DFT results

crystal	space group	functional	remark	result
Ag2HgGeTe2S2	C2	r2SCAN + spin-orbit coupling	The undoped crystal's own electrons and holes change the coefficient by 10 μV/K or more up to 10¹⁹ per cm³ at 600 K and up to 10²⁰ at 900 K, and the second set's often at heavier doping and lower temperature too. Those values, of which some even have their sign reversed, hang on the gap, and on giving electrons and holes the same relaxation time. r2SCAN usually makes a gap too narrow. HSE06 gives these bands a gap of 0.75 eV	undoped Seebeck coefficient at 300 K -355 μV/K; undoped Seebeck coefficient at 600 K -204 μV/K; undoped Seebeck coefficient at 900 K -155 μV/K
ordered CdTe0.25Se0.75	Pmm2, orthorhombic	HSE06 + spin-orbit coupling	-	intrinsic S_aa(600 K) -330 μV/K; intrinsic S_aa(900 K) -237 μV/K; thermoelectric power of the undoped crystal parallel to the b axis at 600 K -979 μV/K; thermoelectric power of the undoped crystal parallel to the b axis at 900 K -655 μV/K; undoped c-axis Seebeck coefficient at 600 K -816 μV/K; undoped c-axis Seebeck coefficient at 900 K -549 μV/K
PrCdSbO	P4/nmm, tetragonal	r2SCAN meta-GGA	-	average electronic dielectric constant 10.40; isotropic average of the static dielectric tensor 25.5; mean energy ⟨ħω⟩ of the polar phonon modes 31 meV; mean phonon frequency 21 meV
LiSr2(CN2)I3	Fd-3m, cubic	HSE06 hybrid DFT	-	ε_inf 3.80; index of refraction 1.95; birefringence Δn 0.000; optical reflectivity at photon energies below E_g 0.104; electronic polarizability 26.0 Å³ per formula unit